| Compound | Symmetry | System | Method | Remark | ΔE$_{sub}$ [eV] |
|---|---|---|---|---|---|
| Hg$_{2}$MgSTe$_{2}$ | No. 156 | Ga substituting for Mg ($\mathrm{Ga_{Mg}}$), 1-in-4 replacement | r2SCAN | - | 1.55 |
| Si6Ge5Sn | P3m1 | P substituting for Si (site 4 of 6), 1 in 18 | PBE | doubtful: it includes the strain energy of another functional's geometry | -0.11 |